r2SCAN run on Na2In (space group C2221) finished: B_0 = 17 GPa
r2SCAN+rVV10 run on KLuAgTe3 (space group P21/m) finished: formation enthalpy = -1.01 eV atom⁻¹
HSE06 run on rhombohedral Rb₃K₃HgF₈ (space group R3̄m) finished: calculated direct band gap = 5.21 eV, calculated E_gap with SO coupling = 5.09 eV, calculated direct gap E_g,dir with spin-orbit coupling included = 5.11 eV
r2SCAN run on tetragonal BaIn₂Ge₂ (space group I4/mmm) finished: product of resistivity and electron mean free path along the least favourable axis = 78.3 ×10⁻¹⁶ Ω m²
r2SCAN shifted to the HSE06 gap + spin-orbit coupling run on monoclinic Na₃Y₂ScTe₆ (space group C2/m) finished: long-wavelength refractive index = 2.65, electronic part of the relative permittivity (ε_el) = 7.02, refractive index n (λ = 589 nm) = 3.15, optical anisotropy Δn in the long-wavelength limit = 0.199, birefringence at 589 nm = 0.504, energy at which direct absorption first reaches 1 per micrometre = 2.13 eV
r2SCAN run on trigonal Cs₂LiFeH₆ (space group P3̄m1) finished: average net Bader charge per Cs atom = 0.80 e, average net Bader charge per Li atom = 0.87 e, average net Bader charge per Fe atom = 0.68 e, average net Bader charge per H atom = -0.52 e
r2SCAN run on triclinic Ca₂AgF₆ (space group P1̄) finished: atomic volume = 13.6 A^3/atom
r2SCAN run on La2RhSn4 (space group Amm2) finished: absorptive part ε_2 of the interband dielectric function averaged from 800 to 2500 nm = 25